Calculated properties

1. reaction CH₂NH* → CHNH* + H* on Ru/Si-terminated CsCl-type RuSi(110): rev-vdW-DF2 (remark: this method missed its lab check) activation barrier from the adsorbed reactant 0.66 eV, energy of the transition state relative to the gas-phase reactant -0.60 eV
2. Si in Fd-3m, Sb on Si's site at the Frank partial of interstitial type, Burgers vector 1/3⟨111⟩, line along ⟨110⟩, fault plane (111), core structure: 5/7 ring, with every atom fourfold, one defect per 15.4 Å of line: HSE06 on r2SCAN geometries (remark: the same calculation in r2SCAN missed its lab check) binding energy to the dislocation (positive if they attract, Fermi level 0.19 eV above the valence band) 0.46 eV, binding energy to the dislocation (positive if they attract, Fermi level 0.8 eV above the valence band) 0.49 eV
3. hydroxylated bixbyite In₂O₃(111) surface with 3.4 bridging OH groups per nm², C atom (in C2H5S; bonded to 2 H, C and S) of the adsorbed product of the step OH* + EtSH → SEt* + H2O, surface concentration Γ = 0.56 nm⁻²: HSE06 ΔSCF on r2SCAN+rVV10 geometries (remark: not checked against measurements; the product may have lower forms) core-level C 1s binding-energy shift (relative to C bonded to 2 H, C and S in gaseous EtSH) -1.90 eV
4. bond scission of adsorbed NHN that gives N₂* and H* on tungsten (110): rev-vdW-DF2 (remark: not checked against measurements) reaction energy (each species adsorbed separately) -0.36 eV
5. SiO2 on Si(111), Si atom (bonded to 4 O at 1.60 to 1.63 Å; 5.8 Å into the amorphous SiO2 from the interface) in a stack: r2SCAN ΔSCF on HSE06 geometries (remark: atoms' shifts narrowly missed their lab check; one small model of the interface; the frozen core made Si's shifts 12% too large in test molecules; includes this model's interface dipole) core-level Si 2p binding-energy shift (relative to the mean line inside the Si) 4.00 eV
6. a-InGaZnO₄ at a low density of 5.53 g/cm³, O atom (bonded to 2 In, 1 Ga and 1 Zn; 3.94 Å from the defect) at an O vacancy holding two H (charge +2; as one H on metal and a hydroxyl; the missing O was bonded to 2 In and 1 Zn; nearest metals In at 2.1 Å, In at 2.1 Å, Zn at 2.6 Å, Zn at 3.6 Å and Zn at 3.6 Å): DFT (r2SCAN) (remark: not checked against measurements; a learned potential made the glass; without the cell's charged background, about 0.2 eV higher per unit of positive charge; with the core hole its sign may differ) initial-state O 1s binding-energy shift (relative to its element's mean in the defect-free film) 0.32 eV, initial-state O 1s binding-energy shift (relative to the same atom without the defect) 0.28 eV
7. gas-phase dissociative ionization e⁻ + Ta(OEt)2 → Ta(OEt)⁺ + OEt + 2 e⁻: ωB97M-V//ωB97X-D3(BJ) (remark: not checked against measurements; a ground state's spin is unsure; a structure keeps a stray imaginary mode) thermochemical threshold energy at 0 K 11.95 eV
8. ZB gallium(III) arsenide, vacancy on the Ga sublattice next to H in an interstitial position (V_Ga–Hᵢ), charge 0, spin 1, about Cs symmetry, nucleus: As with 4 Ga at 2.45 to 2.48 Å, 4.08 Å from the atom with the most spin, mean of 2 alike: hybrid DFT (HSE06) (remark: the ground state is unsure; the isotropic part lacks core polarization; in a test radical the isotropic part was over 25% off the all-electron value) principal ⁷⁵As hyperfine value (smallest in size) 4.28 MHz, principal ⁷⁵As hyperfine value (middle in size) 4.84 MHz, principal ⁷⁵As hyperfine value (largest in size) 30.8 MHz
9. clean copper (111) surface, RuO4 adsorbed on a full inhibitor layer of HCOOH (bound by HCOOH → CHO2* + ½ H2; 6.7 per nm²), less one molecule per cell,, supercell area of 1.48 nm²: optB88-vdW//r2SCAN+rVV10 (remark: not checked against measurements) molecular adsorption energy (negative if bound) -1.91 eV
10. bare Al(111), adsorbed product of the step Mo(CO)6 → Mo(CO)5* + CO*, coverage 0.91 per nm²: r2SCAN on r2SCAN+rVV10 geometries (remark: the product may have lower forms) work function with the adsorbate 4.59 eV
11. amorphous In-Ga-Zn-O (In:Ga:Zn = 2:3:1), In atom (bonded to 5 O; 3.79 Å from the defect) at an O vacancy (charge 0; the missing O was bonded to 1 In and 2 Ga; nearest metals Ga at 1.4 Å, Ga at 1.7 Å, In at 2.3 Å, Ga at 3.5 Å and Zn at 3.6 Å): HSE06 on r2SCAN geometries (remark: such values missed their lab check, which had only other elements; a learned potential made the glass) quadrupole coupling C_Q of ¹¹⁵In -102 MHz
12. Ge(100)-2×1 with the dangling bond of every dimer atom saturated by one H, etch step (*Ge)2(*GeH)GeH + HCl(g) → (*Ge)(*GeH)GeHCl + *GeH (HCl breaking the Ge-Ge back bond), in-plane cell area of 1.28 nm²: RPBE//r2SCAN+rVV10 (remark: r2SCAN+rVV10 missed its lab check on barriers; a lower path may exist) activation barrier (from the adsorbed state) 1.61 eV, transition-state energy (relative to the separated reactants) 1.76 eV, reverse barrier 1.21 eV, overall barrier (largest rise from any state to a later one) 1.76 eV
13. bulk crystalline HfF₄ in C2/c, etch reaction HfF4(s) + 2 CH4(g) → HfF2(CH3)2(g) + 2 HF(g): r2SCAN+rVV10 overall reaction energy per atom removed 7.43 eV
14. Cu located at the Σ5 (001) twist grain boundary of fcc Ir, preferred segregation site, areal solute density 1/0.74 nm⁻²: DFT (r2SCAN) shortest Cu-Ir distance from the solute 2.75 Å, Bader charge of the Cu solute 0.40 e, Voronoi volume of the Cu solute 15.9 Å³
15. amorphous Si₃N₄ film surface with NH₂ and NH site densities of 4.3 and 4.3 nm⁻², respectively, MoCl5 adsorbed on a full inhibitor layer of 2,2,6,6-tetramethyl-3,5-heptanedione (enol) (bound by Hthd + NH2* → C11H19O2* + NH3; 1.7 per nm²), less one molecule per cell,, supercell area of 1.16 nm²: transition-state theory on rev-vdW-DF2//r2SCAN+rVV10 (remark: not checked against measurements; one patch of a glass that a learned potential made; the adsorbed precursor is ionized, so this holds only at about one per cell; the reference layer relaxed to a lower form; the slab has a lower form; with estimated vibrations) Arrhenius activation energy of molecular desorption (400 °C) 0.84 eV, log10 of the rate constant of molecular desorption in s⁻¹ (250 °C) 8.4, log10 of the rate constant of molecular desorption in s⁻¹ (400 °C) 10.3, log10 of the rate constant of molecular desorption in s⁻¹ (550 °C) 11.4
16. clean ruthenium (0001) surface, reaction [C5H7N2]* + Ru(tmm)(CO)3 → [C5H7N2]Ru(tmm)(CO)2* + CO (Ru(tmm)(CO)3 = tricarbonyl(trimethylenemethane)ruthenium) at a full inhibitor layer of 1,3-dimethylimidazol-2-ylidene (bound by IMe → C5H7N2* + ½ H2; 3.8 per nm²), less one molecule per cell,, in-plane cell area 1.57 nm², pressure of the gas 10 Pa: transition-state theory on r2SCAN+rVV10 (remark: not checked against measurements; from a constrained structure, not a true saddle; the top may be a constrained point on the way into the layer; with estimated vibrations) log10 of the prefactor of the reaction from the adsorbed state in s⁻¹ (250 °C) 12.5, log10 of the rate constant of the reaction from the adsorbed state in s⁻¹ (250 °C) -1.7